DFT results

When the (010) surface plane of Mg3SSe2 (Cc, monoclinic) (film 12.4 angstroms in thickness) is calculated with HSE, the VBM depth below vacuum is 6.79 eV.
When an isolated sheet of PtSSe (C2/m, monoclinic) (4 monolayers) is calculated with HSE12, the VBM depth below vacuum is 5.79 eV.
When the (100) surface plane of strontium hydride fluoride (P4/nmm, tetragonal) (film 14.3 angstroms in thickness) is calculated with LDA, the VBM depth below vacuum is 4.08 eV.
We ran GGA-PBEsol on the (010) surface of Ag2HgSiSe3Te (Cm) (12.5 Å film) and found that its VBM depth below vacuum is 5.55 eV.
When the (110) surface plane of AgHS (Ama2, orthorhombic) (film 8.6 angstroms in thickness) is calculated with LDA, the VBM depth below vacuum is 5.52 eV.
When the (100) surface of InGa3N4 (I-42m) (11.6 Å film) is calculated with GGA-PBEsol, the VBM depth below vacuum is 4.48 eV.
We ran HSE on the (010) surface plane of Ga4N3As (Cm, monoclinic) (film 6.7 angstroms in thickness) and found that its VBM depth below vacuum is 5.73 eV.
When the (010) surface plane of Al2NP (Cm, monoclinic) (film 8.7 angstroms in thickness) is calculated with HSE, the VBM depth below vacuum is 5.78 eV.
When the (001) surface plane of NaCdSbS3 (C2/c, monoclinic) (film 16.5 angstroms in thickness) is calculated with GGA-PBEsol, the VBM depth below vacuum is 4.70 eV.
When the (010) surface plane of BaMg2S3 (Immm, orthorhombic) (film 10.3 angstroms in thickness) is calculated with HSEsol, the VBM depth below vacuum is 5.59 eV.
When an isolated sheet of MoTlOCl4 (C2, monoclinic) (number of layers: 1) is calculated with r2SCAN+rVV10, the VBM depth below vacuum is 6.54 eV.
We ran EV93 on the (010) surface plane of Cd3ZnS3Te (Cm, monoclinic) (film 10.3 angstroms in thickness) and found that its VBM depth below vacuum is 5.35 eV.
When an isolated sheet of diindium pentatelluride (C2/m, monoclinic) (number of layers: 1) is calculated with HISS, the VBM depth below vacuum is 5.65 eV.
When the (100) surface plane of CsCu2Cl2I (P21/m, monoclinic) (film 7.1 angstroms in thickness) is calculated with HSE12s, the VBM depth below vacuum is 5.64 eV.
We ran HSE on the (001) surface plane of potassium hexafluoroarsenate (C2/m, monoclinic) (film 12.6 angstroms in thickness) and found that its VBM depth below vacuum is 11.31 eV.
We ran MS0 on a sheet of Zr3TiS8 and found that its VBM depth below vacuum is 6.69 eV.